Calculated properties

According to optB88-vdW, neutral H in an interstitial position in hexagonal BaPt3Cu2 (P6/mmm) (simulation box of 36 atoms) has a density of states within about 0.4 eV of the Fermi level of 0.510 states/eV per atom.
At the PET-OMat-S (machine-learned potential) level, Sb substituting for S in Cu3VS3Se (R3m) (1 in 12) shows a substitution energy of 2.08 eV.